DFT results

Formula  Symmetry  Functional  Effective mass of electrons along the crystallographic b axis [m0]  Electron effective mass at 15° from the normal to the bc plane [m0]
K₂TlCrBr₆ (potassium thallium chromium bromide)  #14  r2SCAN+U+rVV10  9.4  25